We ran rev-vdW-DF2 on the band of the symmetric C-H stretch of CH3 bonded to N (2 modes per cell) at the reacting site after the step O-H* + SiMe2(NMe2)2 → O-SiMe(NMe2)2* + CH4 on OH-terminated amorphous SiO2 (4.1 OH nm⁻²) (1.5 nm² surface cell) (remark: such values missed their lab check in r2SCAN+rVV10; one small patch, and a learned potential made the glass; the product may have lower forms) and found that its intensity-weighted mean harmonic frequency is 2898 cm⁻¹.

We ran rev-vdW-DF2 on the band of the Hf-N stretch of N bonded to two C and Hf (mixed with the rock of CH3 bonded to C; skeletal bend at N bonded to two C and Hf; 3 modes per cell) at the reacting site after the step Si-H* + Hf(NEtMe)4 → Si-Hf(NEtMe)3* + HNEtMe on Si(100)-(2×1):H with one H bonded to each Si of every dimer (1.2 nm² surface cell) (remark: the product may have lower forms) and found that its intensity-weighted mean harmonic frequency is 565 cm⁻¹.

We ran rev-vdW-DF2 on the band of the skeletal bend at W bonded to five F and two O (mixed with the Hf-F stretch of F bonded to Hf and W; skeletal bend at Hf bonded to F and six O; the 2nd highest in wavenumber of 3 such; 3 modes per cell) at the reacting site after the step O-H* + WF6 → O-WF5* + HF on hydroxylated (-111) surface of monoclinic HfO2 with 2.3 terminal OH/nm² and 2.3 bridging OH/nm² (1.3 nm² surface cell) (remark: such values missed their lab check in r2SCAN+rVV10; the product may have lower forms; less sure, as it couples to atoms that were held) and found that its intensity-weighted mean harmonic frequency is 405 cm⁻¹.

We ran r²SCAN+rVV10 on the band of the N-H stretch of weakly hydrogen-bonded NH2 bonded to Si (one mode per cell) at the reacting site after the step N-HfCl3* + NH3 → N-HfCl2(NH2)* + HCl (earlier: HfCl4 binds at N-H and loses Cl as HCl) on (0001) surface of β-Si3N4 bearing 6.0 NH2 and 6.0 NH per square nanometer (1.5 nm² surface cell) (remark: such values missed their lab check in r2SCAN+rVV10; the product may have lower forms) and found that its harmonic normal-mode frequency is 3363 cm⁻¹ and its harmonic frequency with H replaced by D is 2445 cm⁻¹.

We ran r2SCAN on a defect pair of a Cl dopant on an O site and a N dopant on an O site in alpha-alumina (charge 0, C1 symmetry, local vibrational mode: the only one) (remark: its lab check passed, but had no case like this) and found that its mode frequency (harmonic) is 932 cm⁻¹ and its harmonic wavenumber after ¹⁴N → ¹⁵N isotopic substitution at the defect N atom is 910 cm⁻¹.